Computed values

SG4 gives the (11-20) surface of AgCu2 (P-3m1) (6.7 Å film) a work function of 4.20 eV.
DFT-HSE06 gives Os2TiSi (Fm-3m, no. 225) a calculated band gap of 0.73 eV.
DFT-r2SCAN predicts that the V_Br⁰ defect (site 1 of 2) in InSr2NaBr6 (R3, no. 146) (30-atom cell, from the pure elements) has a formation energy of 4.09 eV.
PBEsol+D3(BJ) gives the Cu_Cd defect (site 1 of 3) in Cd3Mg2STe4 (Cm, no. 8) (1 in 9) (remark: doubtful) a net spin moment of the cell of 0.492 μB and a largest spin moment on one atom of 0.109 μB.
r²SCAN+D3(BJ) predicts that the (110) face of PtCaP (Pmc2_1, no. 26) (7.7 Å film) has a surface energy of 1.64 J/m².
r²SCAN+rVV10 predicts that ReNa2I6 (P-31m, no. 162) (remark: not the ground state) has a formation energy of -0.92 eV per atom.
r²SCAN+rVV10 predicts that the Zr_Ta defect (site 1 of 2) in 6R-TaSe2 (1 in 8) (remark: doubtful: the cells may differ in a second way, such as a distortion that only some of them made, so their differences needn't come from the stated change) has a density of states within about 0.4 eV of the Fermi level of 0.460 states/eV per atom.
DFT-PBEsol gives the (11-20) surface of CdHg3S2Te2 (R3m) (6.6 Å film) an ionization potential of 5.30 eV.
PET-OMAD-S (machine-learned potential) gives the (111) surface of Ti3In (Pm-3m) (4.7 Å film) a surface energy of 1.61 J/m².
DFT-r2SCAN gives the (10-10) surface of Ni3Au2CuSn6 (P-31m) (6.1 Å film) a density of states within about 0.2 eV of the Fermi level of 0.506 states/eV per atom.
DFT-r2SCAN gives the Cu_i⁰ defect in PbPtAsO6 (P312, no. 149) (27-atom cell) a density of states within about 0.4 eV of the Fermi level of 0.268 states/eV per atom, a spin polarisation near the Fermi level of -27.06 %, a net spin moment of the cell of 0.969 μB and a largest spin moment on one atom of 0.452 μB.
DFT-HSE06 predicts that the Zr_Nb defect in NbTaN (P-3m1, no. 164) (1 in 8) has a substitution energy of -0.59 eV.
PET-MAD-S 1.6 (machine-learned potential) gives the (010) face of Cu2GeSSe2 (Imm2, no. 44) (11.5 Å film) a surface energy of 0.27 J/m².
WC predicts that TiRuCoGe (F-43m) has a net magnetic moment of 0.24 μB per atom.
vdW-DF2 gives the S_Sb defect (site 3 of 3) in In6AsSb5 (P-1, no. 2) (1 in 10) a density of states within about 0.4 eV of the Fermi level of 0.539 states/eV per atom.
DFT-r2SCAN predicts that Pt2Te (P6_3/mmc, no. 194) has a formation energy of -0.19 eV per atom.
DFT-r2SCAN predicts that the (100) face of ZnHgBeS3 (Imm2, no. 44) (5.6 Å film) has an ionization potential of 5.79 eV.
PBEsol+DMFT predicts that the Sc_Ga defect in D03 GaFe3 (Fm-3m, no. 225) (12.5% Sc) has a largest lasting moment of a d shell in the paramagnet of 2.377 μB and a largest instantaneous moment of a d shell of 2.648 μB.
DFT (LDA) predicts that TiHfS2Se2 (Pm, no. 6) has a density of states within about 0.4 eV of the Fermi level of 0.240 states/eV per atom.
DFT (LDA) gives TlSe-type In0.5Ga0.5Se (I4/mcm, no. 140) a volume of 24.1 Å³ per atom.
DFT-r2SCAN predicts that the Be_C defect in SiC2N4 (Pn-3m, no. 224) (1 in 16) has a substitution energy of 2.71 eV.
DFT (LDA) gives a neutral Fe vacancy in CaFe2Si2 (I4/mmm) (25-atom cell) a density of states within about 0.4 eV of the Fermi level of 0.849 states/eV per atom, a spin polarisation near the Fermi level of -34.80 %, a net spin moment of the cell of 11.91 μB and a largest spin moment on one atom of 1.484 μB.
r²SCAN+SOC predicts that Ta substituting for Zn in InGaZnO4 (R3m) (1 in 4) (remark: doubtful) has a substitution energy of 1.34 eV.
DFT (LDA) predicts that the (110) face of CoMoVTi (F-43m, no. 216) (8.4 Å film) (remark: doubtful: it includes the strain energy of another functional's geometry) has a surface energy of 2.96 J/m².
DFT-PBEsol predicts that In3Ag2 (C2/m, no. 12) has a volume of 21.0 Å³ per atom.
rev-vdW-DF2 gives Se substituting for Br in HfVBr6 (P-31m) (1 in 18) a net spin moment of the cell of 7.999 μB and a largest spin moment on one atom of 2.432 μB.
MVS predicts that the (11-20) face of Ni3PtCo (R3m, no. 160) (7.7 Å film) has a calculated band gap of 0.00 eV.
DFT-HSE06 gives the Sn_Si defect in Au2BaSiSe4 (I222, no. 23) (1 in 4) a substitution energy of 0.40 eV.
MS-PBEl gives the Mg_In defect (site 1 of 2) in In3Au13 (P-6m2, no. 187) (1 in 6) (remark: doubtful: it includes the strain energy of another functional's geometry) a substitution energy of -1.25 eV.
r²SCAN+SOC gives the (101) face of Zn4Cu5Ag (P4/mmm, no. 123) (11.4 Å film) a work function of 4.22 eV.
DFT-r2SCAN gives the (010) face of CuV3 (Cmmm, no. 65) (3.9 Å film) a density of states within about 0.2 eV of the Fermi level of 1.151 states/eV per atom.
DFT-HSE06 predicts that the Cd_i⁰ defect in Cd3MgSeTe3 (R3m, no. 160) (32-atom cell) has a calculated widest gap near the Fermi level of 0.516 eV and a calculated gap between filled and empty levels of 0.318 eV.